DFT results

[r2SCAN+rVV10] bismuth- and potassium-codoped perovskite BaZrO3, 1 Bi and 1 K for Ba per 8 formula units, cell relaxed to zero stress, most favorable configuration found, in space group Pm (remark: not checked against measurements): effective coordination number (ECoN) of K = 11.0, largest deviation of K from its ideal lattice site = 0.09 Å, mean bond distance around Bi = 2.353 Å, shortest Bi–X bond (X = any bonded atom) = 2.300 Å, effective coordination number (ECoN) of Bi = 4.9, largest deviation of Bi from its ideal lattice site = 0.71 Å